First-principles data

Calculations on a film of NaCl(100) [Fm$\bar{3}$m] on RuS$_{2}$(100) [Pa$\bar{3}$] with r2SCAN+rVV10 with HSE06 band edges yield a valence offset (film less substrate) of -2.95 eV and a conduction offset (film less substrate) of 1.98 eV.

Calculations on a film of PbF$_{2}$(111) [Fm$\bar{3}$m] on Bi$_{2}$Te$_{2}$Se(0001) [R$\bar{3}$m] with r2SCAN+rVV10 with HSE06 band edges yield a valence offset (film less substrate) of -1.88 eV and a conduction offset (film less substrate) of 3.25 eV.

With r2SCAN+rVV10 with HSE06 band edges, we obtain for a film of CdSe(0001)A [P6$_{3}$mc] on Ca$_{2}$AsI(0001) [R$\bar{3}$m] a valence offset (film less substrate) of -1.52 eV and a conduction offset (film less substrate) of -2.17 eV.

Calculations on a film of ZnGa$_{2}$O$_{4}$(100) [Fd$\bar{3}$m] on SiC(100) [F$\bar{4}$3m], fit 2 with r2SCAN+rVV10 with HSE06 band edges yield a valence offset (film less substrate) of -2.38 eV and a conduction offset (film less substrate) of -0.184 eV.

Calculations on Fm-3m MgO(100) on Pnma SrSnO3(010) with r2SCAN+rVV10 with HSE06 band edges yield a valence offset (film less substrate) of 0.0736 eV and a conduction offset (film less substrate) of 3.19 eV.

Calculations on a film of SrZrO$_{3}$(001) [Pnma] on CuInSe$_{2}$(110) [I$\bar{4}$2d] with r2SCAN+rVV10 with HSE06 band edges yield a valence offset (film less substrate) of -2.55 eV and a conduction offset (film less substrate) of 2.01 eV.

With r2SCAN+rVV10 with HSE06 band edges, we obtain for a film of TiO$_{2}$(112) [I4$_{1}$/amd] on MgSc$_{2}$S$_{4}$(100) [Fd$\bar{3}$m], fit 2 a valence offset (film less substrate) of -1.82 eV and a conduction offset (film less substrate) of -0.835 eV.

Calculations on Immm CsS(011) on Pnma CaSnO3(001) with r2SCAN+rVV10 with HSE06 band edges yield a valence offset (film less substrate) of 2.39 eV and a conduction offset (film less substrate) of 0.882 eV.

With r2SCAN+rVV10 with HSE06 band edges, we obtain for a film of LiF(100) [Fm$\bar{3}$m] on Cu$_{3}$TaSe$_{4}$(100) [P$\bar{4}$3m] a valence offset (film less substrate) of -4.57 eV and a conduction offset (film less substrate) of 4.88 eV.

Calculations on a film of BN(0001) [P6$_{3}$/mmc] on Y$_{6}$WO$_{12}$(10$\bar{1}$1) [R$\bar{3}$] with r2SCAN+rVV10 with HSE06 band edges yield a valence offset (film less substrate) of 1.80 eV and a conduction offset (film less substrate) of 2.90 eV.

Calculations on F-43m GaAs(110) on Pnma CaSnO3(001) with r2SCAN+rVV10 with HSE06 band edges yield a valence offset (film less substrate) of 3.57 eV and a conduction offset (film less substrate) of 0.671 eV.

With r2SCAN+rVV10 with HSE06 band edges, we obtain for a film of WSe$_{2}$(0001) [P6$_{3}$/mmc] on Pr$_{2}$O$_{3}$(0001) [P$\bar{3}$m1] (remark: 4f levels left out) a valence offset (film less substrate) of 1.42 eV and a conduction offset (film less substrate) of -2.37 eV.